Simulation summary

Compound	Symmetry	Case	Theory	Volume [Å^3/atom]
ZrSeS	P-4m2	-	PBEsol	23.9
Sb8S9	R-3m	uniaxial [1-100] strain of -0.8%	SevenNet-l3i5+D3(BJ) (machine-learned potential)	23.9